Simulation summary

FeCoSn2 (P2/m), (100) surface, ending in half a plane of Fe over Co by r2SCAN -> electron work function 4.0 eV
Nb6LiCl19 (Pmma, orthorhombic), H_i by r²SCAN+rVV10 with HSE06 band edges -> zero-phonon energy for hole capture at a centre of charge 0 0.85 eV, lattice relaxation energy for hole capture by the 0 charge state 0.15 eV, average vibrational quantum for hole capture by a center of charge 0 35 meV, Huang–Rhys factor S (lower bound, hole capture, q = 0) 4.2, classical hole capture barrier (q = 0) 0.83 eV, peak photon energy emitted if hole capture by the 0 charge state is radiative 0.70 eV
perovskite SrHfS3 (Pnma), interstitial Hf by r²SCAN with HSE06 band edges (remark: further charges may be stable) -> N_unpaired (q = +4) 0.00, N_unpaired (q = +3) 1, N_unpaired (q = +1) 1
ordered Mg0.75Zn0.25S (P-43m, cubic), Zn_S by r²SCAN with HSE06 band edges (remark: further charges may be stable) -> N_unpaired (q = +4) 0.00, N_unpaired (q = +2) 0.00, N_unpaired (q = +1) 1, N_unpaired (q = 0) 0.00, N_unpaired (q = -1) 1
LuTlTe2 (R-3m, rhombohedral), Lu_Tl, under the most favorable growth conditions for the defect by r²SCAN+rVV10 with HSE06 band edges (remark: further charges may be stable) -> formation energy for E_F in the middle of the band gap 1.94 eV
berndtite (tin disulfide) (P-3m1, trigonal), Sn_i by r²SCAN+rVV10 with HSE06 band edges (remark: further charges may be stable) -> (3+/4+) CTL above the VBM 0.63 eV, (3+/4+) CTL below the CBM 1.69 eV, (2+/3+) CTL above the VBM 0.74 eV, (2+/3+) CTL below the CBM 1.58 eV, (0/2+) CTL above the VBM 1.85 eV, (0/2+) CTL below the CBM 0.47 eV
Ba2GeSb4S10 (P4_2/mbc, tetragonal), V_Ba, under the most favorable growth conditions for the defect by r²SCAN+rVV10 with HSE06 band edges -> defect formation energy at the valence band maximum (q = +2) 0.59 eV, defect formation energy at the valence band maximum (q = -2) 2.69 eV
W3Se4S2 (P-6m2, hexagonal), V_W, 2h position, fractional coordinates 1/3, 2/3, 0.32 by r²SCAN+rVV10 with HSE06 band edges (remark: The perfect crystal gains by a distortion that a defect or a carrier set off in another calculation, so it is probably unstable at 0 K, and these numbers are for the undistorted form) -> zero-phonon energy for hole capture at a centre of charge -1 0.77 eV, lattice relaxation energy for hole capture by the -1 charge state 0.07 eV, peak photon energy emitted if hole capture by the -1 charge state is radiative 0.70 eV, emission FWHM at 300 K for hole capture in charge state -1 0.14 eV